Calculated properties

Fe3Cr2Ge2 [R3m] | HSE06 hybrid DFT | calculated band gap 0.00 eV
Sn2InPtBa [Imm2] | r2SCAN meta-GGA | absorption of a small sphere in water (400 to 700 nm) 17 μm²/μm³ | absorption of a small sphere in water (700 to 1350 nm) 5.8 μm²/μm³
CuRh9Nb2 [P4/mmm] | r2SCAN meta-GGA | resistivity times mean free path along worst axis 13.6 ×10⁻¹⁶ Ω m²
TaBiBaO6 [P-31c] | r2SCAN meta-GGA | bulk modulus 83 GPa